## V_Al near the Si3N4/Al0.25Ga0.75N interface on the polar faces of Al0.25Ga0.75N, 3.9 Å into the Al0.25Ga0.75N from interface 2, the N face, (000-1), of Al0.25Ga0.75N against Si3N4, at a site bonded to 4 N, Fermi level at the VBM of Al0.25Ga0.75N, against fcc Al
DFT-r2SCAN results
remark: one site in one model; the defect moves or rebonds away from this site; not converged with the cell's size; not checked against measurements
formation energy for a defect charge of -3: 13.79 eV